crystal, case, functional, remark, result
a 5-layer stack of WS2 in AbA BcB CbC AcA CaC stacking, "sites lettered from the bottom, anions in capitals", rev-vdW-DF2 with spin-orbit coupling, not checked against measurements, vacuum-aligned CBM at fractional position 0.53 along Γ→K (top-side vacuum reference) -4.337 eV; contribution of layer 1 from the bottom to the conduction band minimum 1 %; contribution of layer 2 from the bottom to the conduction band minimum 7 %; contribution of layer 3 from the bottom to the conduction band minimum 31 %; contribution of layer 4 from the bottom to the conduction band minimum 50 %; contribution of layer 5 from the bottom to the conduction band minimum 11 %
a 5-layer stack of BN in Ab Ba Ac Ca Ac stacking, "sites lettered from the bottom, anions in capitals", HSE06 on r2SCAN+rVV10 geometries, not checked against measurements, E_CBM(M) − E_vac (top side) -1.035 eV; contribution of layer 1 from the bottom to the conduction band minimum 3 %; contribution of layer 2 from the bottom to the conduction band minimum 15 %; contribution of layer 3 from the bottom to the conduction band minimum 32 %; contribution of layer 4 from the bottom to the conduction band minimum 39 %; contribution of layer 5 from the bottom to the conduction band minimum 12 %
a 5-layer stack of MoS2 in AbA BcB CaC AcA CaC stacking, "sites lettered from the bottom, anions in capitals", HSE06 on r2SCAN+rVV10 geometries, not checked against measurements, CBM energy at the K point referenced to the top-surface vacuum level -4.317 eV; contribution of layer 1 from the bottom to the conduction band minimum 100 %; contribution of layer 2 from the bottom to the conduction band minimum 0.00 %; contribution of layer 3 from the bottom to the conduction band minimum 0.00 %; contribution of layer 4 from the bottom to the conduction band minimum 0.00 %; contribution of layer 5 from the bottom to the conduction band minimum 0.00 %
5-layer stack of WSe2 in AbA BaB CbC BcB CbC stacking, "sites lettered from the bottom, anions in capitals", r2SCAN+rVV10, not checked against measurements, vacuum-aligned CBM at fractional position 0.53 along Γ→K (top-side vacuum reference) -3.830 eV; contribution of layer 1 from the bottom to the conduction band minimum 4 %; contribution of layer 2 from the bottom to the conduction band minimum 14 %; contribution of layer 3 from the bottom to the conduction band minimum 33 %; contribution of layer 4 from the bottom to the conduction band minimum 35 %; contribution of layer 5 from the bottom to the conduction band minimum 14 %